First-principles data

Compound & Space group & System & Theory & Result \\
\hline
Au2Ge2BiSb & #6 & - & rev-vdW-DF2 & N(E) within ~0.4 eV of EF 0.477 states/eV per atom \\
CaF2-type NiSi2 & - & - & WC & N(E) within ~0.4 eV of EF 0.277 states/eV per atom \\
RuTi & R-3m & - & DFT (LDA) & N(E) within ~0.4 eV of EF 0.300 states/eV per atom \\
TiMoSi4C6 & #25 & - & DFT (LDA) & N(E) within ~0.4 eV of EF 0.234 states/eV per atom \\
In6Bi3Te2Se & C2/m & - & DFT (LDA) & N(E) within ~0.4 eV of EF 0.430 states/eV per atom \\
ScHf3Ti2 & #38 & - & HSE03 & N(E) within ~0.4 eV of EF 0.687 states/eV per atom; polycrystalline shear modulus in the Voigt-Reuss-Hill approximation 62.53 GPa; Young's modulus (Voigt–Reuss–Hill average) 155.5 GPa; highest Gamma-point phonon wavenumber of the calculated cell 245.8 1/cm; E_mix (ref. ScTi5 and ScHf5, both P-62m) 38.13 meV per atom; Poisson's ratio from the Hill-averaged bulk and shear moduli 0.243 \\
MgCdSc8Zr2 & I4/mmm & -0.8% biaxial strain in the (110) plane & DFT (r2SCAN) & N(E) within ~0.4 eV of EF 1.310 states/eV per atom; strain-induced change in total energy 1.172 meV per atom; average in-plane stress (tensile positive) -1.049 GPa \\
ordered ZrTaSi0.5Ge0.5 & #74 & +2% biaxial strain in the (001) plane & DFT (LDA) & N(E) within ~0.4 eV of EF 0.484 states/eV per atom \\